Calculated properties

Ta2Tl (I4/mmm, #139) was studied in r2SCAN meta-GGA, where its calculated energy gap equals 0.0 eV.
Within PBE0, Ca3P2 (P-3m1, #164) is found to have a calculated energy gap of 2.3 eV.
NaAg3TiS4 (P-43m, #215) was studied in M08-SO, where its calculated energy gap equals 4.4 eV.
Within HSE03, YGe3 (Cmcm) is found to have a calculated energy gap of 0.0 eV.